Calculated properties

Formula, Case, Theory, Magnetic moment summed over the atomic spheres of the SiBr at 72.46 fs [μ_B], Magnetic moment summed over the atomic spheres of the SiBr at 84.42 fs [μ_B], Magnetic moment summed over the atomic spheres of the SiBr at 96.98 fs [μ_B], Magnetic moment summed over the atomic spheres of the SiBr at 110.08 fs [μ_B], Magnetic moment summed over the atomic spheres of the SiBr at 123.28 fs [μ_B]
initially clean asymmetric-dimer Si(100)-p(2×2) with HBr added to a coverage of 1.7 × 10¹⁴ cm⁻², "recoil ejection of SiBr from the surface, kick along the outward normal to the group SiBr as a whole, which has 3 Si-Si bonds to the surface and whose Si lies 2.08 Å below the highest atom, 1.18 nm² cell at 0 K, one trajectory after a recoil of 18.89 eV", r²SCAN molecular dynamics, 0.00, 0.13, 0.15, 0.16, 0.17